wurtzite AlN (space group P63mc), Sr on Al's site, charge 0, spin 1/2, about Cs symmetry, nucleus: Al with 4 N at 1.85 to 1.90 Å, 1.9 Å from the atom with the most spin, mean of 2 alike by r²SCAN on HSE06 geometries (remark: the isotropic part lacks core polarization) -> ²⁷Al isotropic hyperfine coupling constant -24.1 MHz, b(²⁷Al) = (A∥ − A_iso)/2 0.42 MHz